[r²SCAN, without spin-orbit coupling, over all directions] BaLi2GeS4 (I-42m, #121): conduction-band effective mass = 0.46 m_0
[HSE06 with spin-orbit coupling where it matters, over all directions] Ga4Ge3O12 (Pnma, #62): conduction-band effective mass = 0.33 m_0
[r²SCAN, without spin-orbit coupling, over all directions] BaO (P6_3/mmc, #194): conduction-band effective mass = 0.43 m_0; vs lab value: BaO (phase not stated): electron mass 0.59 m_e (600 K, Hall mobility)
[r²SCAN, without spin-orbit coupling, over all directions] Al4Y4O11 (P1, #1): conduction-band effective mass = 2.23 m_0
[HSE06 with spin-orbit coupling where it matters, over all directions] AuLuO2 (P6_3/mmc, #194): conduction-band effective mass = 0.46 m_0
[r²SCAN, without spin-orbit coupling, over all directions] Ga2BiLaO6 (Cmc2_1, #36): conduction-band effective mass = 0.90 m_0
[r²SCAN+U, without spin-orbit coupling, over all directions] HfV4O6 (Pnma): conduction-band effective mass = 4.50 m_0
[r²SCAN, without spin-orbit coupling, over all directions] ZnSiTeO6 (P4_2nm, #102): conduction-band effective mass = 0.35 m_0
[r²SCAN, over all directions] Pt8LiNa7As8S16 (P1, #1): conduction-band effective mass = 0.62 m_0
[r²SCAN, without spin-orbit coupling, over all directions] B4 MgS: conduction-band effective mass = 0.29 m_0
[r²SCAN+rVV10] AlInTeO6 (P312, #149): conduction-band effective mass = 0.30 m_0
[r²SCAN+rVV10] K4Bi2Si2O7(CO3)2 (R-3m): conduction-band effective mass = 0.83 m_0
[r²SCAN+rVV10] CF (P6_3mc, #186): conduction-band effective mass = 0.53 m_0
[HSE06 with spin-orbit coupling where it matters, over all directions] Hf3In4O12 (P-1, #2), carriers: electrons: conduction-band effective mass = 0.36 m_0
[r²SCAN, without spin-orbit coupling, over all directions] Li2CdGeS4 (I-4): conduction-band effective mass = 0.81 m_0
[r²SCAN] Sm2BaO4 (Pnma, #62): conduction-band effective mass = 0.70 m_0